First-principles data

Ba₃TaP₃O (space group Pnma) was studied in r²SCAN+rVV10, where its second-order elastic constant C44 equals 9.7 GPa, its second-order elastic constant C55 equals 17.7 GPa and its second-order elastic constant C66 equals 13.3 GPa. VMn₃Co₄ (space group I4/mmm) was studied in r2SCAN meta-GGA, where its shear modulus equals 116 GPa, its Young's modulus equals 285 GPa, its Poisson's ratio (μ) equals 0.23, its density equals 7.92 g/cm3, its bulk modulus (K) equals 178 GPa and its universal anisotropic index equals 0.38. Ti5Tc4Cu (space group P4/mmm) was studied in r2SCAN meta-GGA, where its nearest-neighbour bond length d(Ti–Tc) equals 2.59 Å and its nearest-neighbour bond length d(Ti–Cu) equals 2.70 Å. C9H16O5 (space group P21) was studied in r²SCAN+rVV10, where its mean atomic volume equals 8 Å3/atom.